rhombohedral WTi6O12 (space group R-3) by PBEsol → arithmetic mean of the Voigt and Reuss shear moduli 53.71 GPa, polycrystalline Young's modulus (Hill) 147.3 GPa, elastic stiffness constant C11 268.2 GPa, elastic stiffness constant C12 183.8 GPa, elastic stiffness constant C13 128.7 GPa, elastic stiffness constant C33 297.9 GPa
TiNb2AlC3 (space group R3m), V substituting for Nb (6-fold site), 1 in 8 by mBEEF → density of states N(E) averaged over approximately E_F ± 0.4 eV 0.432 states/eV per atom